Calculations on the Ti_3 cluster on α-cristobalite SiO<sub>2</sub>(101) (2.4 OSiMe3/nm², 2.4 OH/nm²) (lowest in energy among the flat-lying isomers) with r²SCAN+rVV10 (remark: may include a change of the surface itself; an atom lies within the surface; the flat form may be barely stable, or a saddle) yield a d<sub>min</sub>(Ti-Ti) in the cluster of 2.27 angstrom, a minimum distance to surface H atoms of 2.08 angstrom, a total Bader charge of the cluster of 2.03 e, a net spin magnetization of the cluster by Hirshfeld partitioning of 0.2 μ_B and an adhesion energy of the cluster to the support, without cluster relaxation energy (positive = attractive) of 2.83 eV.
Calculations on a Ta<sub>Hf</sub>-V<sub>Hf</sub> pair in HfZrO<sub>4</sub> in Pc (ferroelectric orthorhombic phase with alternating (001) planes of Hf and Zr, q = -3) with r2SCAN (remark: such values missed their lab check) yield a ΔE<sub>B</sub>(O 1s) w.r.t. perfect bulk (initial-state approx., 1 atom, 4.9 Å from defect center) of -0.38 eV.
Calculations on the ligand transfer F* + SiI(CH3)3 → I* + SiF(CH3)3, which hands I to a top Zn atom (originally bonded to 4 F and 1 O) on fluorinated wurtzite ZnO(10-10), with 11.9 F per nm² (1.34 nm² cell) with RPBE//r²SCAN+rVV10 (remark: not checked against measurements; the surface is metastable, as it has a lower form) yield a ΔE<sub>min</sub> of the bound states found relative to the separated reactants of -0.70 eV and a ΔE<sub>rxn</sub> from the most strongly bound state found to the separated products of -0.36 eV.
Calculations on a C<sub>i</sub>-V<sub>Nb</sub> pair in Nb in Im-3m with r2SCAN (remark: not checked against measurements) yield a formation energy above that of the most favorable C site of 2.92 eV.